* orthorhombic scandium oxyfluoride in Pmmn, No. 59: HSE06+D3 computed minimum direct band gap 6.61 eV, mass per unit volume 3.85 g/cm^3
* tetragonal K5Se3 in I4/m, No. 87: DD-r2SCANH with spin-orbit coupling DD-r2SCANH minimum direct gap minus fundamental gap 0.11 eV
* orthorhombic K3Ni2F8 in Cmmm, No. 65: r2SCAN+U site magnetic moment (max.) 1.72 μB, saturation magnetisation μ_0M_s 0.00 T, energy change from FM to the most stable non-FM ordering -48 meV per magnetic atom
* Sc3Hf3FeGa2 in P-62m: DFT (PBE) E_f -0.36 eV atom⁻¹
* monoclinic cobalt(III) oxide in C2/m, No. 12: r2SCAN meta-GGA site magnetic moment (max.) 2.54 μB, saturation magnetisation μ_0M_s 0.00 T, energy change from FM to the most stable non-FM ordering -200 meV per magnetic atom
* orthorhombic SrSnS3 in Pnma, No. 62: DFT (PBE) volume per atom 23.4 Å³ per atom
* spinel manganese ferrite in Fd-3m, No. 227: r2SCAN+U computed minimum direct band gap 1.03 eV
* monoclinic MgIO4(IO3) in C2, No. 5: r2SCAN meta-GGA mass per unit volume 4.66 g/cm^3, cohesive energy per atom 3.18 eV atom⁻¹
* LiCo2S2 in P-4m2: r2SCAN meta-GGA (remark: the magnetic order is undecided) net spin moment 0.00 μB/atom
* rhombohedral GaAlO3 in R3c, No. 161: DFT (PBE) G 114 GPa, elastic modulus (E) 291 GPa
* rhombohedral DyGa3Ge3 in R3, No. 146, temperature: 300: scattering in proportion to the density of states in r2SCAN thermopower of the undoped material at 300 K with DOS-proportional scattering 68 uV/K
* monoclinic RbAu2Br7 in C2/c, No. 15: r2SCAN+rVV10 net spin moment 0.00 μB/atom